Simulation summary

formula & space group & system & functional & remark & result \\
\hline
cubic yttrium oxide & Ia-3, no. 206 & nitrogen-hydrogen pair (N_O–H_i), lowest-energy configuration for each charge state & DD-r²SCAN & the pair may not be bound; the supercell may bias an open shell's anisotropy; not checked against measurements & lowest principal value of the elastic dipole tensor for q = +3, EF = E_VBM (positive = expansive) 4.2 eV; intermediate principal value of the elastic dipole tensor (positive = expansive) for charge state +3, Fermi level at the VBM 9.4 eV; P_max(q = +3, EF = E_VBM), largest eigenvalue of the elastic dipole tensor (positive = expansion) 14.6 eV \\
tetragonal hafnium silicate & I41/amd, no. 141 & oxygen divacancy (Va_O–Va_O), lowest-energy configuration for each charge state & HSE06 & not checked against measurements & lowest principal value of the elastic dipole tensor for q = +4, EF = E_VBM (positive = expansive) 1.4 eV; intermediate principal value of the elastic dipole tensor (positive = expansive) for charge state +4, Fermi level at the VBM 6.3 eV; P_max(q = +4, EF = E_VBM), largest eigenvalue of the elastic dipole tensor (positive = expansion) 15.5 eV \\
rutile SnO2 & P42/mnm & Ag on Sn's site, in its lowest form at each charge & DD-r²SCAN & not checked against measurements & lowest principal value of the elastic dipole tensor for q = +1, EF = E_VBM (positive = expansive) -8.2 eV; intermediate principal value of the elastic dipole tensor (positive = expansive) for charge state +1, Fermi level at the VBM -4.0 eV; P_max(q = +1, EF = E_VBM), largest eigenvalue of the elastic dipole tensor (positive = expansion) -2.8 eV \\
beta-gallium oxide & C2/m, no. 12 & carbon-nitrogen pair (C_O–N_O), lowest-energy configuration for each charge state & HSE06 & not checked against measurements & lowest principal value of the elastic dipole tensor for q = +1, EF = E_VBM (positive = expansive) -1.1 eV; intermediate principal value of the elastic dipole tensor (positive = expansive) for charge state +1, Fermi level at the VBM 9.8 eV; P_max(q = +1, EF = E_VBM), largest eigenvalue of the elastic dipole tensor (positive = expansion) 15.6 eV \\
α-quartz SiO2 & P3221 & Sb on Si's site, in its lowest form at each charge & DD-r²SCAN & not checked against measurements & lowest principal value of the elastic dipole tensor for q = -1, EF = E_VBM (positive = expansive) 0.3 eV; intermediate principal value of the elastic dipole tensor (positive = expansive) for charge state -1, Fermi level at the VBM 2.1 eV; P_max(q = -1, EF = E_VBM), largest eigenvalue of the elastic dipole tensor (positive = expansion) 19.7 eV \\
ferroelectric orthorhombic hafnium oxide & - & nitrogen interstitial (N_i), in the energetically most favorable arrangement on its migration route & r2SCAN & depends on the cell's size; a rival form or path lies close; not checked against measurements & lowest principal value of the elastic dipole tensor for q = -3, EF = E_VBM (positive = expansive) 4.7 eV; intermediate principal value of the elastic dipole tensor (positive = expansive) for charge state -3, Fermi level at the VBM 15.7 eV; P_max(q = -3, EF = E_VBM), largest eigenvalue of the elastic dipole tensor (positive = expansion) 26.9 eV \\
4H-silicon carbide & - & oxygen-vacancy pair (O_C–Va_C), lowest-energy configuration for each charge state & HSE06 & not checked against measurements & lowest principal elastic dipole moment at charge 0 (positive sign: defect expands the lattice) -25.6 eV; intermediate eigenvalue of the elastic dipole tensor in charge state 0 (positive for lattice expansion) 2.8 eV; elastic dipole tensor, max. principal value (q = 0, > 0 for expansion) 14.8 eV \\
bixbyite In2O3 & Ia-3 & N on O's site next to a vacancy of O, in its lowest form at each charge & HSE06 & not checked against measurements & lowest principal value of the elastic dipole tensor for q = +1, EF = E_VBM (positive = expansive) 2.4 eV; intermediate principal value of the elastic dipole tensor (positive = expansive) for charge state +1, Fermi level at the VBM 4.7 eV; P_max(q = +1, EF = E_VBM), largest eigenvalue of the elastic dipole tensor (positive = expansion) 6.6 eV \\
wurtzite gallium nitride & - & phosphorus incorporated on the nitrogen sublattice (P_N), lowest-energy configuration for each charge state & HSE06 & not checked against measurements & lowest principal value of the elastic dipole tensor for q = +1, EF = E_VBM (positive = expansive) 13.9 eV; intermediate principal value of the elastic dipole tensor (positive = expansive) for charge state +1, Fermi level at the VBM 19.6 eV; P_max(q = +1, EF = E_VBM), largest eigenvalue of the elastic dipole tensor (positive = expansion) 20.8 eV \\
silicon-I & - & thallium substitutional (Tl_Si), lowest-energy configuration for each charge state & HSE06 & - & lowest principal elastic dipole moment at charge 0 (positive sign: defect expands the lattice) 2.9 eV; intermediate eigenvalue of the elastic dipole tensor in charge state 0 (positive for lattice expansion) 10.1 eV; elastic dipole tensor, max. principal value (q = 0, > 0 for expansion) 10.1 eV \\
C & Fd-3m & B on C's site next to N on C's site, in its lowest form at each charge & DD-r²SCAN & - & lowest principal elastic dipole moment at charge 0 (positive sign: defect expands the lattice) 2.8 eV; intermediate eigenvalue of the elastic dipole tensor in charge state 0 (positive for lattice expansion) 3.4 eV; elastic dipole tensor, max. principal value (q = 0, > 0 for expansion) 3.4 eV \\
L12 scandium trialuminide & - & ruthenium incorporated on the scandium sublattice (Ru_Sc) & RPBE & not checked against measurements & lowest principal elastic dipole moment (positive sign: defect expands the lattice) -4.5 eV; intermediate eigenvalue of the elastic dipole tensor (positive for lattice expansion) -4.5 eV; highest principal component of the elastic dipole tensor, P_max (positive for expansion of the host) -0.3 eV \\